Simulation summary

compound; case; method; remark; result
AlN in the wurtzite structure with 12.5% Mg and 12.5% Zr cation substitution and sequential dopant filling of adjacent basal planes; fully relaxed Al36Mg6Zr6N48 supercell, single-domain; PBEsol; the same calculation in r2SCAN+rVV10 missed its lab check; "piezoelectric tensor component d33 7.1 pm/V; piezoelectric tensor component d31 -3.0 pm/V; piezoelectric tensor component d15 -7.0 pm/V; effective piezoelectric coefficient d33,f of a clamped film along c 4.79 pm/V"
polar orthorhombic (Pca21) HfO2 with In on 6.25% of the cation sites and Nb on 6.25% of the cation sites; stress-free, one quasi-random Hf28In2Nb2O64 cell, single domain, axis 1 the long one and 3 along the polarization as counted from fluorite; HSE06; not checked against measurements; "piezoelectric tensor component d33 -1.7 pm/V; piezoelectric tensor component d31 -6.0 pm/V; piezoelectric tensor component d32 -1.2 pm/V; piezoelectric tensor component d15 -4.4 pm/V; piezoelectric tensor component d24 5.9 pm/V; effective piezoelectric coefficient d33,f of a clamped film along c -3.44 pm/V"
HfO2 in the polar orthorhombic Pca2_1 structure with Al replacing 6.25% and Si replacing 3.12% of the cations, charge-balanced by vacancies on 1.56% of the O sites; zero stress, single Hf29Al2SiO63 SQS, single domain, axis 1 ∥ long axis, axis 3 ∥ P (fluorite reference); HSE06; "not checked against measurements; the polar phase is strongly distorted; uncertain, as one strain is very soft"; "piezoelectric tensor component d33 -3.0 pm/V; piezoelectric tensor component d31 -6.4 pm/V; piezoelectric tensor component d32 -0.4 pm/V; piezoelectric tensor component d15 -36.4 pm/V; piezoelectric tensor component d24 9.1 pm/V"
wurtzite-type GaN containing 2.08 at.% substitutional arsenic on an anion basis; fully relaxed Ga48N47As supercell, single-domain; r2SCAN; the same calculation in r2SCAN+rVV10 missed its lab check; "piezoelectric tensor component d33 2.4 pm/V; piezoelectric tensor component d31 -1.2 pm/V; piezoelectric tensor component d15 -2.8 pm/V; effective piezoelectric coefficient d33,f of a clamped film along c 1.77 pm/V"
lutetium-doped wurtzite GaN (41.7% of cation sites); single-domain, fully relaxed Ga28Lu20N48 supercell, one special quasi-random structure; HSE06; the same calculation in r2SCAN+rVV10 missed its lab check; "piezoelectric tensor component d33 18.3 pm/V; piezoelectric tensor component d31 -7.4 pm/V; piezoelectric tensor component d15 -3.7 pm/V; effective piezoelectric coefficient d33,f of a clamped film along c 9.30 pm/V"
ZrO2 in the polar orthorhombic Pca2_1 structure with Y replacing 6.25% and Ge replacing 3.12% of the cations, charge-balanced by vacancies on 1.56% of the O sites; zero stress, single Zr29Y2GeO63 SQS, single domain, axis 1 ∥ long axis, axis 3 ∥ P (fluorite reference); r2SCAN; "not checked against measurements; functionals disagree widely"; "piezoelectric tensor component d33 -0.7 pm/V; effective piezoelectric coefficient d33,f of a clamped film along c -2.29 pm/V"
ZrO2 in the polar orthorhombic Pca2_1 structure with Y replacing 3.12% and Sc replacing 3.12% of the cations, charge-balanced by vacancies on 1.56% of the O sites; zero stress, single Zr30YScO63 SQS, single domain, axis 1 ∥ long axis, axis 3 ∥ P (fluorite reference); r2SCAN; not checked against measurements; "piezoelectric tensor component d33 -1.6 pm/V; piezoelectric tensor component d31 -3.1 pm/V; piezoelectric tensor component d32 -2.7 pm/V; piezoelectric tensor component d15 -3.3 pm/V; piezoelectric tensor component d24 9.1 pm/V; effective piezoelectric coefficient d33,f of a clamped film along c -3.37 pm/V"
zirconium-doped wurtzite AlN (18.8% of the cation sites) with 6.25% compensating cation vacancies; single-domain, fully relaxed Al36Zr9N48 supercell, one special quasi-random structure; HSE06; the same calculation in r2SCAN+rVV10 missed its lab check; "piezoelectric tensor component d33 11.9 pm/V; piezoelectric tensor component d31 -4.3 pm/V; piezoelectric tensor component d15 -2.9 pm/V; effective piezoelectric coefficient d33,f of a clamped film along c 7.91 pm/V"
hexagonal wurtzite ZnO with 4.17% oxygen deficiency in the form of uncompensated vacancies; fully relaxed Zn48O46 supercell, single-domain; r²SCAN+rVV10; "not checked against measurements; may be wrong, to judge by measurements"; "piezoelectric tensor component d33 11.9 pm/V; piezoelectric tensor component d31 -5.6 pm/V; piezoelectric tensor component d15 -11.9 pm/V; effective piezoelectric coefficient d33,f of a clamped film along c 6.20 pm/V"
wurtzite AlN with Be on 18.8% of the cation sites and compensating vacancies on 6.25% of the N sites; stress-free, one quasi-random Al39Be9N45 cell, single domain; PBEsol; the same calculation in r2SCAN+rVV10 missed its lab check; "piezoelectric tensor component d33 6.8 pm/V; piezoelectric tensor component d31 -2.8 pm/V; piezoelectric tensor component d15 -2.9 pm/V; effective piezoelectric coefficient d33,f of a clamped film along c 4.91 pm/V"
polar orthorhombic HfO2 doped with 12.5% Ce (cation-site basis), dopant-ordered by filling adjacent cation planes perpendicular to the Pca2_1 c axis in turn; fully relaxed (zero stress), Hf28Ce4O64 supercell, single ferroelectric domain, Voigt axes 1 ∥ long lattice vector and 3 ∥ P counted from fluorite; LDA; not checked against measurements; "piezoelectric tensor component d33 -3.0 pm/V; piezoelectric tensor component d31 -0.6 pm/V; piezoelectric tensor component d32 -2.2 pm/V; piezoelectric tensor component d15 -0.3 pm/V; piezoelectric tensor component d24 7.5 pm/V; effective piezoelectric coefficient d33,f of a clamped film along c -4.07 pm/V"
Pca2₁ ZrO2 with Lu on 6.25% and Nb on 6.25% of the cation sites; zero stress, single Zr28Lu2Nb2O64 SQS, single domain, axis 1 ∥ long axis, axis 3 ∥ P (fluorite reference); r2SCAN; not checked against measurements; "piezoelectric tensor component d33 -1.9 pm/V; piezoelectric tensor component d31 -4.8 pm/V; piezoelectric tensor component d32 -2.9 pm/V; piezoelectric tensor component d15 -4.1 pm/V; piezoelectric tensor component d24 9.4 pm/V; effective piezoelectric coefficient d33,f of a clamped film along c -4.08 pm/V"
wurtzite AlN with As on 4.17% of the anion sites; stress-free, Al48N46As2 cell, single domain; PBEsol; the same calculation in r2SCAN+rVV10 missed its lab check; "piezoelectric tensor component d33 5.5 pm/V; piezoelectric tensor component d31 -2.2 pm/V; piezoelectric tensor component d15 -3.1 pm/V; effective piezoelectric coefficient d33,f of a clamped film along c 4.27 pm/V"
germanium-doped wurtzite Al0.67Sc0.33N (18.8% of the cation sites) with 6.25% compensating cation vacancies; single-domain, fully relaxed Al20Sc16Ge9N48 supercell, one special quasi-random structure; r²SCAN+rVV10; this method missed its lab check; "piezoelectric tensor component d33 20.8 pm/V; piezoelectric tensor component d31 -7.1 pm/V; piezoelectric tensor component d15 -2.4 pm/V; effective piezoelectric coefficient d33,f of a clamped film along c 12.77 pm/V"
scandium-doped wurtzite GaN (66.7% of cation sites); single-domain, fully relaxed Sc32Ga16N48 supercell, one special quasi-random structure; r2SCAN; the same calculation in r2SCAN+rVV10 missed its lab check; "piezoelectric tensor component d33 73.5 pm/V; piezoelectric tensor component d31 -22.7 pm/V; piezoelectric tensor component d15 -0.3 pm/V; effective piezoelectric coefficient d33,f of a clamped film along c 35.40 pm/V"
polar orthorhombic (Pca21) HfO2 with La on 6.25% of the cation sites and F on 3.12% of the anion sites; stress-free, one quasi-random Hf30La2O62F2 cell, single domain, axis 1 the long one and 3 along the polarization as counted from fluorite; r2SCAN; not checked against measurements; "piezoelectric tensor component d33 -1.8 pm/V; piezoelectric tensor component d31 -5.0 pm/V; piezoelectric tensor component d32 -1.1 pm/V; piezoelectric tensor component d15 -4.3 pm/V; piezoelectric tensor component d24 7.4 pm/V; effective piezoelectric coefficient d33,f of a clamped film along c -3.52 pm/V"